Computed values

hybrid DFT (HSE06) gives the (0001) surface plane of hexagonal Ti4Al3 (P63/m) (9.0-Å-thick slab) a workfunction of 4.4 eV.

DFT-PBEsol gives the (10-11) surface plane of rhombohedral KRuO3 (R-3m) (13.4-Å-thick slab) a workfunction of 3.3 eV.

r²SCAN+D3(BJ) gives a sheet of ZrPt2Se4Te2 (Cm) (2 layers) (remark: doubtful) a workfunction of 5.0 eV.

DFT (r2SCAN) gives a (110) film of CeAl (approximately 9 Å thick, with Y on the outermost Ce sites) (remark: doubtful) a workfunction of 2.9 eV.

vdW-DF2 gives the (100) surface of MoCoNi2Si5 (I-4m2) (7.5 Å film) a workfunction of 4.8 eV.

DFT-PBEsol predicts that the (110) surface plane of orthorhombic Mg4La2AuAg (Amm2) (8.0-Å-thick slab) has a workfunction of 3.5 eV.

GAM gives a (110) film of Sc2ZnGa (around 9 Å in thickness) a workfunction of 3.8 eV.

DFT (r2SCAN) gives a (110) film of platinum digermanide (approximately 11 Å thick, with Pd on the outermost Pt sites) (remark: doubtful) a workfunction of 4.7 eV.

r²SCAN+SOC gives the (010) surface plane of orthorhombic NbW2Mo (Immm) (4.5-Å-thick slab) a workfunction of 4.5 eV.

DFT (r2SCAN) gives a (010) film of Ni2GaP (thickness ≈ 8 Å, indices referred to the ordered cell, As substituted for the outermost P) a workfunction of 4.8 eV.

DFT (r2SCAN) predicts that the (100) surface of Ni3CuAl2 (Cmmm) (6.9 Å film) has a workfunction of 4.5 eV.

DFT (r2SCAN) predicts that the (110) surface plane of orthorhombic CrCoB (Fmmm) (3.5-Å-thick slab) (remark: doubtful) has a workfunction of 4.1 eV.

hybrid DFT (HSE06) gives the (110) surface of VW2Cr3 (P4/mmm) (4.2 Å film) a workfunction of 4.7 eV.

DFT-PBEsol gives the (100) surface plane of tetragonal IrCo5Ni (I4mm) (6.3-Å-thick slab) a workfunction of 4.7 eV.

DFT (r2SCAN) gives the (110) surface plane of tetragonal Y4PtIn3 (P4/mmm) (10.0-Å-thick slab) a workfunction of 3.4 eV.

DFT-PBEsol predicts that the (110) surface plane of tetragonal Co2NiGa3 (P4/mmm) (5.9-Å-thick slab) has a workfunction of 4.9 eV.

HSE12 gives the (11-20) surface plane of hexagonal CaYPt4In2 (P-6m2) (6.8-Å-thick slab) a workfunction of 3.8 eV.

hybrid DFT (HSE06) predicts that the (11-20) surface plane of rhombohedral MgLaSc2Pd4 (R-3m) (11.4-Å-thick slab) has a workfunction of 3.5 eV.

HISS gives C-site P (PC) in a sheet of Nb2CSe2 (site fraction 1/9) (remark: doubtful: the cells may differ in a second way, such as a distortion that only some of them made, so their differences needn't come from the stated change) a workfunction of 5.1 eV.

BEEF-vdW gives the (110) surface plane of tetragonal Zr2CoNiSb2 (I-42d) (8.5-Å-thick slab) a workfunction of 4.3 eV.

DFT (r2SCAN) predicts that the (100) surface plane of tetragonal TaNbPd (P4/nmm) (8.2-Å-thick slab) has a workfunction of 3.9 eV.

hybrid DFT (HSE06) gives the (10-10) surface plane of hexagonal Sr2LaAg6 (P6/mmm) (7.1-Å-thick slab) a workfunction of 3.2 eV.

DFT (r2SCAN) predicts that the (110) surface plane of tetragonal Ba3LaAg4 (P4/mmm) (13.9-Å-thick slab) has a workfunction of 2.4 eV.

DFT-PBEsol gives the (110) surface plane of orthorhombic AgCu6 (Immm) (10.5-Å-thick slab) a workfunction of 4.8 eV.

BEEF-vdW predicts that the (100) surface plane of orthorhombic Pd3Te2 (Cmcm) (3.9-Å-thick slab) has a workfunction of 4.7 eV.

vdW-DF predicts that the (110) surface plane of cubic ScAuAgGa (F-43m) (6.9-Å-thick slab) (remark: doubtful: the cells may differ in a second way, such as a distortion that only some of them made, so their differences needn't come from the stated change) has a workfunction of 3.8 eV.

HISS gives the (110) surface of ScPd5Zn4 (P4/mmm) (9.0 Å film) a workfunction of 4.4 eV.

r²SCAN+SOC gives the (11-20) surface plane of rhombohedral TiHf2NbC4 (R3m) (8.0-Å-thick slab) a workfunction of 3.7 eV.

HSE12s predicts that the (010) surface plane of monoclinic Nb3WMo6 (P21/m) (4.5-Å-thick slab) has a workfunction of 4.4 eV.

DFT (r2SCAN) gives the (10-10) surface of NbPdSi (P-62m) (14.8 Å film) a workfunction of 4.4 eV.

DFT (r2SCAN) predicts that the (11-20) surface of MgHf2C (R3m) (8.1 Å film) has a workfunction of 3.4 eV.

DFT-PBEsol predicts that a (001) film of ScNbGe (thickness ≈ 7 Å, indices referred to the ordered cell, As substituted for the outermost Sc) has a workfunction of 4.4 eV.